Calculated properties

## Bi2Te3 (bismuth telluride) [P-3m1, No. 164]
HSE06+D3 results
CBM effective mass: 0.13 m0
measured: Bi2Te3 (tetradymite, R-3m): electron mass = 0.58 m_e (density-of-states)